Computed values

| crystal | space group | theory | calculated bandgap energy [eV] |
|---|---|---|---|
| ScInO2 | R-3m, no. 166 | r2SCAN+rVV10 | 0.0 |
| SnP2Se6 | R3, no. 146 | HSE06 | 1.2 |
| BiThO3(IO3) | Pc, no. 7 | r2SCAN+D4 | 3.0 |
| MgTi4C2S | P63/mmc, no. 194 | r2SCAN | 0.0 |
| La2YAu2 | P4/mbm, no. 127 | r2SCAN | 0.0 |
| MoRuGe | F-43m, no. 216 | HSE06 | 0.1 |
| bismuth bromide | R-3, no. 148 | HSE06+D3 | 3.5 |
| CsCuCd2Te3 | Ama2, no. 40 | HSE06 | 0.9 |